DFT results

Formula & System & Method & Remark & Result \\
\hline
Pca2_1 HfO₂ (111) slab in vacuum (5 cation layers) & polar axis c, with 1 × (O replaced by N on the positive face and H⁺ added on the negative face) per 45 Å² cell & r2SCAN+rVV10 & not checked against measurements; sensitive to the arrangement of H; the k-mesh can miss a band edge & ionisation energy (polarization's positive face) 6.58 eV; ionisation energy (polarization's negative face) 6.21 eV; electron affinity (polarization's positive face) 2.16 eV; electron affinity (polarization's negative face) 1.78 eV; theoretical band gap (counting any surface states) 4.43 eV \\
Pca2_1 Hf₀.₅Zr₀.₅O₂ (001) slab in vacuum (6 cation layers) & polar axis c, Hf and Zr in alternate planes, with 1 × (F⁻ added on the positive face and H⁺ added on the negative face) per 26 Å² cell & one-shot HSE06 on r2SCAN+rVV10 orbitals and geometries & not checked against measurements; sensitive to the arrangement of H; the k-mesh can miss a band edge & ionisation energy (polarization's positive face) 7.13 eV; ionisation energy (polarization's negative face) 7.14 eV; electron affinity (polarization's positive face) 2.21 eV; electron affinity (polarization's negative face) 2.22 eV; theoretical band gap (counting any surface states) 4.93 eV \\
freestanding (100)-oriented tetragonal ZrO₂ (P42/nmc) thin film with a thickness of 8 cation layers & indexed on a 3.6 × 3.6 × 5.2 Å cell, with 1 H2O taken up on each face per 37 Å² cell & one-shot HSE06 on r2SCAN+rVV10 orbitals and geometries & not checked against measurements; it may have no barrier to the lower form; sensitive to the arrangement of H; only metastable; the k-mesh can miss a band edge & ionisation energy (mean of both faces) 7.42 eV; electron affinity (mean of both faces) 1.69 eV; theoretical band gap (counting any surface states) 5.72 eV \\
substrate-free SnO₂ film (tetragonal rutile, P42/mnm) with (110) orientation and 3 layers of cations & bare & one-shot HSE06 on r2SCAN+rVV10 orbitals and geometries & not checked against measurements; the k-mesh can miss a band edge & ionisation energy (mean of both faces) 8.41 eV \\
a free-standing (101) film of 4 cation layers cut from anatase (I41/amd) TiO2 & bare & one-shot HSE06 on r2SCAN+rVV10 orbitals and geometries & not checked against measurements; the k-mesh can miss a band edge & ionisation energy (mean of both faces) 8.43 eV \\